Within PBEsol on HSE06 geometries, an O vacancy with added 2 F (charge 0; 0.4 Å into the amorphous SiO2 from the interface; nearest its centre are F at 1.0 Å, F at 1.4 Å and Si at 2.1 Å) in a stack of SiO₂ on (001) silicon (model 2) (remark: atoms' shifts narrowly missed their lab check; one small model of the interface) is found to have an initial-state O 1s binding energy shift due to the defect, for a single atom 3.9 Å from the defect centre of 0.00 eV, an initial-state Si 2p binding energy shift due to the defect, for a single atom 4.0 Å from the defect centre of -0.21 eV, an initial-state Si 2p binding energy shift due to the defect, for a single atom 4.1 Å from the defect centre of 0.12 eV, an initial-state O 1s binding energy shift due to the defect, for a single atom 4.2 Å from the defect centre of 0.01 eV, an initial-state O 1s binding energy shift due to the defect, for a single atom 4.4 Å from the defect centre of -0.08 eV and a defect-induced ΔE_B(Si 2p) (initial state, one atom 4.6 Å from the defect center, lower of 2 distinct values there) of -0.05 eV.